DFT results

Compound  System  Method  Remark  Square-wire resistivity at 295 K and 5 nm linewidth [micro-ohm cm]  Square-wire resistivity at 295 K and 10 nm linewidth [micro-ohm cm]  Square-wire resistivity at 295 K and 20 nm linewidth [micro-ohm cm]  Square-wire resistivity at 295 K and 50 nm linewidth [micro-ohm cm]
D019 YAl3  Fuchs–Sondheimer p = 0, no grain-boundary scattering, averaged over orientations  PBEsol + a Boltzmann size-effect model  not checked against measurements; its bulk resistivity comes from a calculation that missed its lab check  58.5  38.9  29.0  23.2